DFT results

BaGe₂O₅ [Cmce], electron transport | r2SCAN + SOC | Seebeck coefficient at 600 K (doping 1e+18 per cm³): -443 μV/K | Seebeck coefficient at 600 K (doping 1e+19 per cm³): -250 μV/K | Seebeck coefficient at 600 K (doping 1e+20 per cm³): -92 μV/K
GeSb2Se4 [R3m], electrons | HSE06 + SOC | Seebeck coefficient at 600 K (doping 1e+18 per cm³): 16 μV/K | Seebeck coefficient at 600 K (doping 1e+19 per cm³): -94 μV/K | Seebeck coefficient at 600 K (doping 1e+20 per cm³): -135 μV/K | Seebeck coefficient at 600 K (doping 1e+21 per cm³): -64 μV/K
CaIn₂ [P6₃/mmc], electron transport | r2SCAN + SOC (remark: The undoped crystal's own electrons and holes change the coefficient by 10 μV/K or more up to 10²¹ per cm³ at 300 K, up to 10²¹ at 600 K and up to 10²¹ at 900 K, and the second set's often at heavier doping and lower temperature too. Those values hang on the overlap, and on giving electrons and holes the same relaxation time. r2SCAN can close a real gap. HSE06 gives these bands no gap) | Seebeck coefficient at 600 K (doping 1e+18 per cm³): -28 μV/K | Seebeck coefficient at 600 K (doping 1e+19 per cm³): -28 μV/K | Seebeck coefficient at 600 K (doping 1e+20 per cm³): -31 μV/K | Seebeck coefficient at 600 K (doping 1e+21 per cm³): -40 μV/K
TaB [Cmcm], electrons | HSE06 + SOC | Seebeck coefficient at 600 K (doping 1e+18 per cm³): -24 μV/K | Seebeck coefficient at 600 K (doping 1e+19 per cm³): -24 μV/K | Seebeck coefficient at 600 K (doping 1e+20 per cm³): -24 μV/K | Seebeck coefficient at 600 K (doping 1e+21 per cm³): -23 μV/K
Ca₃Te₂Se [Immm], positive charge carriers (holes) | HSE06 + SOC | Seebeck coefficient at 600 K (doping 1e+18 per cm³): 498 μV/K | Seebeck coefficient at 600 K (doping 1e+19 per cm³): 306 μV/K | Seebeck coefficient at 600 K (doping 1e+20 per cm³): 150 μV/K | Seebeck coefficient at 600 K (doping 1e+21 per cm³): 51 μV/K
K(HF)(H₂PO₄) [P2₁/c], electron transport | HSE06 + SOC | Seebeck coefficient at 600 K (doping 1e+18 per cm³): -500 μV/K | Seebeck coefficient at 600 K (doping 1e+19 per cm³): -304 μV/K | Seebeck coefficient at 600 K (doping 1e+20 per cm³): -131 μV/K
tetragonal PbTeO₃, electron transport | r2SCAN + SOC | Seebeck coefficient at 600 K (doping 1e+18 per cm³): -680 μV/K | Seebeck coefficient at 600 K (doping 1e+19 per cm³): -482 μV/K | Seebeck coefficient at 600 K (doping 1e+20 per cm³): -287 μV/K | Seebeck coefficient at 600 K (doping 1e+21 per cm³): -111 μV/K
AgB₃O₅ [Pna2₁], electron transport | r2SCAN + SOC | Seebeck coefficient at 600 K (doping 1e+18 per cm³): -575 μV/K | Seebeck coefficient at 600 K (doping 1e+19 per cm³): -378 μV/K | Seebeck coefficient at 600 K (doping 1e+20 per cm³): -191 μV/K | Seebeck coefficient at 600 K (doping 1e+21 per cm³): -61 μV/K
Sr₂Si₅N₈ [Pmn2₁], electron transport | r2SCAN + SOC | Seebeck coefficient at 600 K (doping 1e+18 per cm³): -704 μV/K | Seebeck coefficient at 600 K (doping 1e+19 per cm³): -506 μV/K | Seebeck coefficient at 600 K (doping 1e+20 per cm³): -310 μV/K | Seebeck coefficient at 600 K (doping 1e+21 per cm³): -128 μV/K
TbCoSi₃ [I4mm], electron transport | r2SCAN + SOC (remark: The undoped crystal's own electrons and holes change the coefficient by 10 μV/K or more up to 10²¹ per cm³ at 300 K, up to 10²¹ at 600 K and up to 10²¹ at 900 K, and the second set's often at heavier doping and lower temperature too. Those values, of which some even have their sign reversed, hang on the overlap, and on giving electrons and holes the same relaxation time) | Seebeck coefficient at 600 K (doping 1e+18 per cm³): 0 μV/K | Seebeck coefficient at 600 K (doping 1e+19 per cm³): 0 μV/K | Seebeck coefficient at 600 K (doping 1e+20 per cm³): 0 μV/K | Seebeck coefficient at 600 K (doping 1e+21 per cm³): -2 μV/K
Nb₄AlC₃ MAX phase, electron transport | r2SCAN + SOC (remark: The undoped crystal's own electrons and holes change the coefficient by 10 μV/K or more up to 10²⁰ per cm³ at 300 K, up to 10²¹ at 600 K and up to 10²¹ at 900 K, and the second set's often at heavier doping and lower temperature too. Those values hang on the overlap, and on giving electrons and holes the same relaxation time. r2SCAN can close a real gap. HSE06 gives these bands no gap) | Seebeck coefficient at 600 K (doping 1e+18 per cm³): -26 μV/K | Seebeck coefficient at 600 K (doping 1e+19 per cm³): -26 μV/K | Seebeck coefficient at 600 K (doping 1e+20 per cm³): -26 μV/K | Seebeck coefficient at 600 K (doping 1e+21 per cm³): -26 μV/K
Mg2Rh5AlB2 [P4/mbm], holes | r2SCAN + SOC (remark: The undoped crystal's own electrons and holes change the coefficient by 10 μV/K or more up to 10²¹ per cm³ at 300 K, up to 10²¹ at 600 K and up to 10²¹ at 900 K, and the second set's often at heavier doping and lower temperature too. Those values hang on the overlap, and on giving electrons and holes the same relaxation time. r2SCAN can close a real gap) | Seebeck coefficient at 600 K (doping 1e+18 per cm³): 16 μV/K | Seebeck coefficient at 600 K (doping 1e+19 per cm³): 16 μV/K | Seebeck coefficient at 600 K (doping 1e+20 per cm³): 16 μV/K | Seebeck coefficient at 600 K (doping 1e+21 per cm³): 14 μV/K
ZnGe₂F₆ [C2/c], positive charge carriers (holes) | r2SCAN + SOC | Seebeck coefficient at 600 K (doping 1e+18 per cm³): 672 μV/K | Seebeck coefficient at 600 K (doping 1e+19 per cm³): 474 μV/K | Seebeck coefficient at 600 K (doping 1e+20 per cm³): 278 μV/K | Seebeck coefficient at 600 K (doping 1e+21 per cm³): 103 μV/K
Ca2AlSbO6 [P21/c], holes | r2SCAN + SOC | Seebeck coefficient at 600 K (doping 1e+18 per cm³): 790 μV/K | Seebeck coefficient at 600 K (doping 1e+19 per cm³): 592 μV/K | Seebeck coefficient at 600 K (doping 1e+20 per cm³): 394 μV/K | Seebeck coefficient at 600 K (doping 1e+21 per cm³): 207 μV/K
In₂Se₃ [P3̄m1], positive charge carriers (holes) | r2SCAN + SOC (remark: The undoped crystal's own electrons and holes change the coefficient by 10 μV/K or more up to 10¹⁸ per cm³ at 300 K, up to 10²⁰ at 600 K and up to 10²⁰ at 900 K, and the second set's often at heavier doping and lower temperature too. Those values, of which some even have their sign reversed, hang on the gap, and on giving electrons and holes the same relaxation time. r2SCAN usually makes a gap too narrow. HSE06 gives these bands a gap of 0.60 eV) | Seebeck coefficient at 600 K (doping 1e+18 per cm³): -100 μV/K | Seebeck coefficient at 600 K (doping 1e+19 per cm³): 58 μV/K | Seebeck coefficient at 600 K (doping 1e+20 per cm³): 337 μV/K | Seebeck coefficient at 600 K (doping 1e+21 per cm³): 165 μV/K
AgCuInGaTe4 [I-4], electrons | HSE06 + SOC | Seebeck coefficient at 600 K (doping 1e+18 per cm³): -289 μV/K | Seebeck coefficient at 600 K (doping 1e+19 per cm³): -132 μV/K | Seebeck coefficient at 600 K (doping 1e+20 per cm³): -91 μV/K